First-principles data

* Ni2Si (Pnma), H trapped at a vacancy of Ni, the lowest of the inequivalent Ni sites, H next to 2 Ni and 1 Si: r2SCAN minimum H-Ni distance 1.60 angstrom, minimum H-Si distance 2.07 angstrom, off-centre distance of hydrogen from the closest ideal nickel site (vacated) 1.19 angstrom
* gaseous HfCpBr2, name: dibromo(cyclopentadienyl)hafnium: ωB97M-V without VV10//ωB97X-D3(BJ) molecular dipole moment 3.59 D
* gas-phase reaction SnH3(OEt) → SnH4 + MeCHO: ωB97M-V//PBE0-D3(BJ) (remark: not checked against measurements) enthalpy of activation at 298 K (one step) 213.6 kJ mol⁻¹, Gibbs free energy of activation at 298 K and 1 bar (one step) 215 kJ mol⁻¹, Gibbs free energy of activation at 500 K and 1 bar (one step) 214 kJ mol⁻¹, Gibbs free energy of activation at 700 K and 1 bar (one step) 214 kJ mol⁻¹
* amorphous-phase InGaZnO4, Ga atom (bonded to 4 O; 3.87 Å from the defect) at an O vacancy (charge +2; the missing O was bonded to 2 Ga and 1 Zn; nearest metals Ga at 2.3 Å, Zn at 2.4 Å, Ga at 2.4 Å, Ga at 3.1 Å and In at 3.5 Å): LAK on r2SCAN geometries (remark: such values missed their lab check; a learned potential made the glass) C_Q(⁷¹Ga) -11.2 MHz
* SiH3I adsorbed on Si-terminated ZrSi2(021) (axes c < a < b): rev-vdW-DF2 (remark: this method missed its lab check on binding energies) Gibbs adsorption energy within the harmonic approximation at 200 °C and 10 Pa 0.65 eV, Gibbs adsorption energy within the harmonic approximation at 300 °C and 10 Pa 0.89 eV, Gibbs adsorption energy within the harmonic approximation at 400 °C and 10 Pa 1.13 eV
* LiNbO3 (R3c), LiNbO3-type structure, in biaxial tension in (10-10), equal strains in the plane, free along its normal: r2SCAN length of the most stretched Li–O bond at 0% biaxial strain 2.049 angstrom, length of the most stretched Li–O bond at 0.8% biaxial strain 2.076 angstrom, length of the most stretched Li–O bond at 2% biaxial strain 2.121 angstrom, length of the most stretched Li–O bond at 4% biaxial strain 2.219 angstrom, length of the most stretched Li–O bond at 5% biaxial strain 2.305 angstrom, length of the most stretched Li–O bond at 6% biaxial strain 2.425 angstrom
* polar orthorhombic (Pca21) ZrO2 with C on 3.12% of the cation sites, stress-free, one quasi-random Zr31CO64 cell: r2SCAN+rVV10 crystal volume per cation-sublattice site 33.94 Å^3, ⟨δ_polar⟩ of the anions from fluorite sites 0.274 angstrom
* the reaction Ir(CH2CCH2)* → Ir* + CH2CCH2* on Ir(111): harmonic transition-state theory on r2SCAN+rVV10//rev-vdW-DF2 (remark: the same calculation in rev-vdW-DF2 missed its lab check on barriers) log10 k_f(200 °C) in s⁻¹ 6.2, log10 k_f(300 °C) in s⁻¹ 7.4, log10 k_f(400 °C) in s⁻¹ 8.2, log₁₀(k_−1/s⁻¹), reverse step, per site with θ = 1 for each reacting adsorbate, T = 300 °C 8.5
* ZnO (hexagonal, P63mc) with 6.25% Nb occupancy on the Zn site (2.6×10²¹ cm⁻³), periodic neutral impurities, r2SCAN lattice of the undoped host, spin-orbit coupling neglected: r2SCAN (remark: not checked against measurements) ΔE_V on doping (host-core aligned) -0.012 eV, band-unfolding weight of the VBM state 73 %, atom-projected weight of Nb at the valence band edge E_V 0.1 %, minority-minus-majority spin splitting of the valence band maximum (VBM) 0.008 eV, E_C(doped) − E_C(undoped) with the host cores aligned -0.030 eV, CBM spectral weight 94 %
* Mo(110) (clean surface), Mo(CO)6 adsorbed on a full inhibitor layer of C6H6 (bound by C6H6 → C6H5* + ½ H2; 2.6 per nm²), A = 1.54 nm² per cell: optB88-vdW//r2SCAN+rVV10 (remark: not checked against measurements; it binds more strongly between the inhibitors) adsorption energy of the intact molecule, negative when bound -0.63 eV
* reaction SnHI2(g) + e⁻ → SnHI⁺(g) + I(g) + 2e⁻: B2GP-PLYP-D3(BJ)//ωB97X-D3(BJ) (remark: not checked against measurements) 0 K thermochemical threshold energy 10.04 eV
* amorphous phase of In-Ga-Zn-O with 1:1:2 cation stoichiometry, In atom (bonded to 5 O at 2.05 to 2.28 Å), sample 5, generated by quenching, no defect introduced: r2SCAN with semicore states (remark: such values missed their lab check, which had only other elements; a learned potential made the glass) ¹¹⁵In NMR quadrupolar coupling parameter C_Q 338 MHz